First-principles data

* Ge on Si's site near the interface of SiO2 on Si3N4, 0.9 Å into the amorphous SiO2 from interface 2, at a site bonded to 1 N + 3 O: HISS (remark: one site in one model; shallow levels aren't counted) equilibrium trap charge state with EF at Ev of a-Si3N4 0.00 e, equilibrium defect charge in the n-type limit, EF = EC of amorphous Si3N4 -2 e